## near-interface Ge dangling bond with two Si and one Ge back-bonds at SiO2 on strain-relaxed Si0.5Ge0.5(001), 0.9 Å into the Si0.5Ge0.5 from interface 1, total charge 0, reaction: Ge• + NH3 → Ge-NH2 + H
DFT (r2SCAN) results
remark: one path at one site in one model; the bonds that change differ from those named; the released atom ends up bonded, not free; not checked against measurements
energy of the transition state relative to the neutral dangling bond alone and NH3 in the gas: 0.84 eV
energy of the final state relative to the neutral dangling bond alone and NH3 in the gas: 0.75 eV

## silicon dangling bond with two Si neighbors and one O neighbor, near the interface between Si(001) and HfO2, 0.4 Å into the Si from interface 1, the upper (001) face of Si against HfO2, total charge 0, reaction: Si• + NH3 → Si-NH2 + H
RPBE results
remark: one path at one site in one model; the bonds that change differ from those named; the released atom ends up bonded, not free; not checked against measurements
energy of the transition state relative to the neutral dangling bond alone and NH3 in the gas: 1.36 eV